Within r2SCAN+rVV10, a 5-atom Cu cluster on TiN(111), with a full layer of O in the places of the next N, and H on one O in three (unreacted with the surface) (remark: this method missed its lab check; an idealized termination; the flat form isn't level) is found to have an energy of the heaped or upright form less the flat-lying form of -0.21 eV.

Within HSE06+D3(BJ)//r2SCAN+rVV10, a 1T-PtSe$_2$-monolayer-supported Ru4 cluster (unreacted with the surface) (remark: the same calculation in r2SCAN+rVV10 missed its lab check; rests on an intact structure that is metastable against reacting with the surface) is found to have an energy of the heaped or upright form less the flat-lying form of -0.16 eV.

Au_2 on single-layer MoS$_2$ (unreacted with the surface) was studied in HSE06+D3(BJ)//r2SCAN+rVV10 (remark: the same calculation in r2SCAN+rVV10 missed its lab check), where its energy of the heaped or upright form less the flat-lying form equals -0.32 eV.

Within PBEsol, Ag_6 supported on CH$_3$-passivated Si(111), every top-layer Si atom capped by a single CH$_3$ (unreacted with the surface) (remark: the same calculation in r2SCAN+rVV10 missed its lab check; may include a change of the surface itself) is found to have an energy of the heaped or upright form less the flat-lying form of 0.07 eV.

Ru_6/β-Mo$_2$N(001) (bare surface) (unreacted with the surface) was studied in RPBE (remark: the same calculation in r2SCAN+rVV10 missed its lab check; a larger cell may hold a lower, longer shape; the flat form isn't level), where its energy of the heaped or upright form less the flat-lying form equals -0.34 eV.

Within PBEsol, palladium cluster (n = 6) on a graphene support (unreacted with the surface) (remark: the same calculation in r2SCAN+rVV10 missed its lab check) is found to have an energy of the heaped or upright form less the flat-lying form of -1.74 eV.

Au6/Mo(110) (unreacted with the surface) was studied in PBEsol (remark: the same calculation in r2SCAN+rVV10 missed its lab check), where its energy of the heaped or upright form less the flat-lying form equals 0.98 eV.

Within r2SCAN+rVV10, Ir2/Cu(111) (unreacted with the surface) (remark: this method missed its lab check) is found to have an energy of the heaped or upright form less the flat-lying form of 2.29 eV.